| Compound | Symmetry | Case | measured | Theory | Remark | Theoretical band gap E_g [eV] |
|---|---|---|---|---|---|---|
| aluminum orthoniobate (AlNbO4) | F-43m | - | - | DFT-r2SCAN | - | 5.47 |
| ordered InTe0.5Se0.5 | R3m | - | - | GW (G₀W₀@r²SCAN) | - | 0.93 |
| CsAu3Se2 | P-3m1 | - | - | DFT-r2SCAN | doubtful: two programs disagree under PBEsol | 2.28 |
| InSi2 | R-3m | - | - | HSE12s | - | 0.00 |
| pseudocubic Si3P4 | P-43m | -0.75% biaxial strain in the (110) plane | - | PBE0-1/3 | - | 2.07 |
| K2I2BrCl | P1 | - | - | DFT-HSE06 | - | 2.90 |
| ordered Mg0.5Hg0.5Se | P-4m2 | +1.2% biaxial strain in the (001) plane | - | r²SCAN+SOC | - | 0.93 |
| SrCuTeF | P4/nmm | -2.4% uniaxial strain along [100] | - | r²SCANh | - | 2.46 |
| ReMo2Se2Te4 | P-6m2 | - | - | DFT-HSE06 | - | 0.00 |
| RuRhAl | Cmcm | on the lattice of RuCoAl | - | DFT-HSE06 | - | 0.00 |
| ilmenite-type zinc metatitanate | R-3 | +1.5% uniaxial strain along [0001] | unstrained ZnTiO3 (R-3): band gap = 3.1 eV | r²SCAN+D3(BJ)-ATM | - | 3.47 |
| Ca2In3GaTe8 | Pm | +1.2% biaxial strain in the (010) plane | - | DFT-HSE06 | - | 1.45 |